Computed values

At the r2SCAN level, the Pd adatom on the Si-terminated (011) surface of MnP-type PdSi (ideal cut, lowest-energy termination) (remark: not checked against measurements; this ideal face wouldn't be stable in equilibrium) shows a hop-rate prefactor across [100] (Vineyard, harmonic approximation) of 16 THz and a ν_imag at the saddle point (magnitude), across [100] of 1.3 THz.
At the r2SCAN level, the Al adatom on RhAl(110) (CsCl prototype, Al/Rh termination) (ideal cut) (remark: not checked against measurements; uses lower magnetic states in which it wasn't relaxed) shows a hop-rate prefactor across [001] (Vineyard, harmonic approximation) of 6.2 THz and a ν_imag at the saddle point (magnitude), across [001] of 1.3 THz.
According to r2SCAN, a single Ta vacancy at the mixed Si/Ta-terminated Ta2Si(110) surface (CuAl2 type) (ideal cut, lowest-energy termination) (remark: not checked against measurements; a lower path may exist; this ideal face wouldn't be stable in equilibrium) has a hop-rate prefactor across [001] (Vineyard, harmonic approximation) of 100 THz and a ν_imag at the saddle point (magnitude), across [001] of 1.7 THz.
According to r2SCAN, the Ta adatom on Si-terminated C40 TaSi2(10-11) (top atoms shifted to the lowest form found in the cut's own cell) (remark: not checked against measurements; its lowest form is Ta on Si's site plus Si adatom; a lower path may exist) has a hop-rate prefactor across [010] (Vineyard, harmonic approximation) of 5.0 THz and a ν_imag at the saddle point (magnitude), across [010] of 1.5 THz.
At the r2SCAN level, the Ca vacancy on Ca-terminated C15 Al2Ca(111) (top atoms shifted to the lowest form found in the cut's own cell) (remark: not checked against measurements; this form of the face wouldn't be stable in equilibrium) shows an attempt frequency ν_0 from Vineyard's formula of 3.7 THz and an absolute value of the imaginary phonon frequency of the saddle-point configuration of 1.7 THz.
At the r2SCAN level, the Si adatom on Ni-terminated δ-Ni2Si(100) (ideal cut, lowest-energy termination) (remark: not checked against measurements) shows a hop-rate prefactor across [010] (Vineyard, harmonic approximation) of 5.8 THz and a ν_imag at the saddle point (magnitude), across [010] of 3.0 THz.
At the r2SCAN level, a Pd monovacancy (V_Pd) in Pd2Si [P-62m, no. 189] (remark: not checked against measurements; the vibrations may not be converged with the k-points; the crystal distorts easily, so it may depend on the cell; may be far off, as the crystal is nearly unstable) shows a Vineyard prefactor of the jump rate, c-axis hop of 2.1 THz.
At the r2SCAN level, the Al adatom on Al/Y-terminated D019 Al3Y(10-10) (ideal cut, lowest-energy termination) (remark: not checked against measurements) shows a Vineyard prefactor for hopping along [001] of 2.5 THz and a magnitude of the imaginary frequency at the saddle point, along [001] of 2.5 THz.